First-principles data

At the r2SCAN level, Ba1 Bi1 Cd1 K2 Sb1 (I2$_{1}$2$_{1}$2$_{1}$, #24) shows a harmonic mean of the directional hole effective masses of 1.628 m0, an arithmetic mean of the Voigt and Reuss shear moduli of 7.56 GPa, a Young's modulus (Voigt–Reuss–Hill average) of 19.92 GPa, a Poisson's ratio from the Hill-averaged bulk and shear moduli of 0.317 and a v$_{L}$ (polycrystal) of 2.503 km/s. At the PBEsol level, Be1 Pb3 S2 Te2 (R3m, #160) shows a harmonic mean of the directional hole effective masses of 0.606 m0. According to TASK, As1 O2 S1 Y1 (P3m1, #156) has a harmonic mean of the directional hole effective masses of 0.671 m0. According to rVV10, I2 Sn3 Te2 (C2/m, #12) has a harmonic mean of the directional hole effective masses of 0.120 m0, an arithmetic mean of the Voigt and Reuss shear moduli of 10.79 GPa, a Young's modulus (Voigt–Reuss–Hill average) of 27.83 GPa and a Poisson's ratio from the Hill-averaged bulk and shear moduli of 0.290. According to rVV10, Pb1 S6 Si2 Sn1 (P312, #149) (remark: doubtful: the gap is so narrow that the bands may be inverted) has a harmonic mean of the directional hole effective masses of 1.515 m0. At the MGGAC level, Ba2 Bi1 Ca1 Na3 P2 (Amm2, #38) shows a harmonic mean of the directional hole effective masses of 0.459 m0. According to HSE06, Ag1 In1 Mn1 S3 (P1, #1) (remark: doubtful) has a harmonic mean of the directional hole effective masses of 1.133 m0. According to optB88-vdW, Cd2GeTe4 (I-4) (remark: doubtful: the gap is so narrow that the bands may be inverted) has a harmonic mean of the directional hole effective masses of 0.106 m0.